Calculations on GdLuCu2O2S2 [P4mm] with r2SCAN + SOC yield a magnetocrystalline anisotropy constant of 0.14 MJ/m³ and a magnetocrystalline anisotropy (MCA) of 0.11 meV per magnetic atom. With HSE06, we obtain for HgRb$_6$F$_{12}$ [R$\bar{3}$, No. 148] a calculated band-gap energy of 0.89 eV. Calculations on La on Ba's site in Ba3Ti2O7 [Fmm2] (site 4a at 0 0 0, in the growth that favours it most) with r2SCAN with HSE06 band edges (remark: further charges may be stable) yield an E$_f$(q = +1, E$_F$ = E$_{VBM}$) of -3.39 eV. With r2SCAN, we obtain for IrCa$_4$ [I4$_1$/amd, No. 141] a magnitude of the Ir quadrupole coupling constant of 217 MHz and an Ir NQR frequency ν$_{NQR}$ (highest line) of 109 MHz.